First-principles data

r2SCAN run on IrZrGe2 (space group Immm, #71) finished: field gradient Vzz (Ir) = 5.18 ×10²¹ V/m², field gradient's asymmetry (Ir) = 0.85, quadrupole coupling size (Ir) = 102 MHz, highest NQR line (Ir) = 57.0 MHz
r2SCAN run on Sc3OsC4 (space group C2/m) finished: field gradient Vzz (Os) = 39.4 ×10²¹ V/m², field gradient's asymmetry (Os) = 0.24, quadrupole coupling size (Os) = 820 MHz, highest NQR line (Os) = 414 MHz